DFT results

| compound | symmetry | method | remark | result |
|---|---|---|---|---|
| monoclinic Ba3Si2As4 | C2/c | HSE06+SOC | - | ni(600 K) 3.3e+14 per cm³ |
| Ba3SnP3 | P21/c | HSE06+SOC | - | ni(600 K) 2.1e+14 per cm³ |
| orthorhombic MgSr2SbAs | Cmc2_1 | HSE06+SOC | - | ni(600 K) 8.8e+13 per cm³ |
| orthorhombic inverse perovskite Ca3GeO | Pnma | r2SCAN+SOC | The undoped crystal's own electrons and holes change the coefficient by 10 μV/K or more up to 10¹⁸ per cm³ at 600 K and up to 10¹⁹ at 900 K, and the second set's often at heavier doping and lower temperature too. Those values hang on the gap, and on giving electrons and holes the same relaxation time. r2SCAN usually makes a gap too narrow. HSE06 gives these bands a gap of 0.65 eV | ni(900 K) 3.2e+18 per cm³ |